DFT (r2SCAN) run on LaLuAl2O6 (R32) finished: theoretical energy gap = 5.40 eV
hybrid DFT (HSE06) run on HfAgGe2 (P4/nmm) finished: theoretical energy gap = 0.00 eV
PET-OMAD-S (machine-learned potential) run on InGaAl5As7 (R3m) (remark: without LO-TO splitting) finished: highest Γ-point phonon frequency = 370 1/cm
r2SCAN-L run on NbPt (R-3m) (remark: doubtful) finished: average vF = 5.633 10⁵ m/s
PET-OMat-S (machine-learned potential) run on PbGeSi4N8 (I-4) finished: lowest zone-center optical phonon frequency (negative if imaginary) = 120.8 1/cm
DFT (PBEsol) run on Ru2NiCuAl2 (P4mm), at 10 GPa finished: volume per atom = 11.9 A^3/atom
MS0 run on NbVBr6 (Fm-3m) finished: density of electronic states g(E) within roughly 0.2 eV on either side of the Fermi level = 0.572 states/eV per atom, DOS spin polarization near EF = -99.87 %, max. atomic spin moment ms = 2.600 μB
DFT (PBEsol) run on Rh3Ni3Ag2Al8 (P4/mmm), on the lattice of Rh3Ni3Cu2Al8 finished: density of electronic states g(E) within roughly 0.4 eV on either side of the Fermi level = 0.391 states/eV per atom
hybrid DFT (HSE06) run on CaF2 (P63/mmc), at 12 GPa finished: a-axis lattice constant = 3.812 Å, cell length c = 5.171 Å, density ρ = 3.984 g/cm3, mean nearest-neighbour distance = 2.318 Å, distance from fluorine to the closest atom in its first coordination shell = 2.201 Å, maximum first-shell bond length around fluorine = 2.586 Å [observed: CaF2 (CaF2 type, Fm-3m) at ambient pressure: density 3.18 g/cm³]
DFT (PBEsol) run on FeMnPt3Ni (P4mm), at 2 GPa (remark: not the ground state) finished: density of electronic states g(E) within roughly 0.2 eV on either side of the Fermi level = 1.305 states/eV per atom, DOS spin polarization near EF = 9.62 %, max. atomic spin moment ms = 3.189 μB
DFT (PBEsol) run on Zr2N2O (I4/mmm), +1% biaxial strain parallel to (100) finished: lowest zone-center optical phonon frequency (negative if imaginary) = 161.9 1/cm, average electronic part of the relative permittivity = 5.920, long-wavelength index of refraction (isotropic average) = 2.433
HSE06+D3 run on In7GaSe4S4 (P3m1), under uniaxial strain of -0.75% in the [0001] direction finished: a-axis lattice constant = 3.914 Å, cell length c = 33.48 Å, density ρ = 4.926 g/cm3, mean nearest-neighbour distance = 2.557 Å, distance from indium to the closest atom in its first coordination shell = 2.524 Å, maximum first-shell bond length around indium = 2.793 Å